Computed values

With r2SCAN meta-GGA, we obtain for monoclinic Au-Ni-In compound Au3Ni4In2 (C2/m) ((001) plane strained biaxially by -2%) a DOS within ~0.2 eV of EF of 0.429 states/eV per atom, an energy difference ΔE with respect to the unstrained lattice of 8.820 meV atom⁻¹ and an avg. in-plane stress (+ = tension) of -4.874 GPa.

Calculations on ZrSi2-type HfGe2 (-3% uniaxial strain parallel to [100]) with r2SCAN meta-GGA yield a DOS within ~0.2 eV of EF of 0.269 states/eV per atom, an energy difference ΔE with respect to the unstrained lattice of 8.937 meV atom⁻¹ and a uniaxial stress σ (positive in tension) of -5.494 GPa.

With rVV10, we obtain for orthorhombic Cr-Ru compound Cr5Ru3 (Cmmm) a DOS within ~0.2 eV of EF of 0.990 states/eV per atom and a largest on-site spin moment of 0.000 μB.

With DFT-LDA, we obtain for tetragonal Ir-Pt compound IrPt8 (I4/mmm) a DOS within ~0.2 eV of EF of 1.780 states/eV per atom.

With PBEsol+SOC, we obtain for AlB2-type TaB2 (P6/mmm) a DOS within ~0.2 eV of EF of 0.333 states/eV per atom and a mean Fermi velocity ⟨vF⟩ of 8.542 10⁵ m/s.

With GAM, we obtain for tetragonal Sr-Ir-Pt-In compound Sr2IrPt3In4 (P-4m2) a DOS within ~0.2 eV of EF of 0.507 states/eV per atom.

With DFT-LDA, we obtain for NbSnPtS6 (P3m1) (at 2 GPa) a DOS within ~0.2 eV of EF of 0.270 states/eV per atom.

Calculations on CaS2 (P-3m1) with r2SCAN meta-GGA yield a DOS within ~0.2 eV of EF of 1.085 states/eV per atom and a mean Fermi velocity ⟨vF⟩ of 2.585 10⁵ m/s.